Cs1 Na2 Rb1 S2 (P4mm); DFT-PBEsol; lowest optical phonon at the zone centre (negative if imaginary) 58.51 cm⁻¹; mean electronic relative permittivity 3.851; long-wavelength refractive index (mean over directions) 1.962; birefringence (extraordinary less ordinary index) 0.007
Cd2 Mg1 Se3 (Cmc2_1), (001) biaxial strain, ε_∥ = +2%, ε_⊥ = 0; DFT-r2SCAN; lowest optical phonon at the zone centre (negative if imaginary) 41.80 cm⁻¹
Be2 Hg4 Se5 Te1 (Cm); DFT-HSE06; lowest optical phonon at the zone centre (negative if imaginary) 28.70 cm⁻¹
Al3 As2 Sb1 (P3m1), under biaxial strain of -1% in the (0001) plane; DFT-r2SCAN; lowest optical phonon at the zone centre (negative if imaginary) 56.68 cm⁻¹; mean lattice thermal conductivity at 300 K 47.68 W/(m K); lattice thermal conductivity across the c axis at 300 K 54.04 W/(m K); lattice thermal conductivity along the c axis at 300 K 34.95 W/(m K); mean lattice thermal conductivity at 300 K with a single isotope of each element 48.48 W/(m K)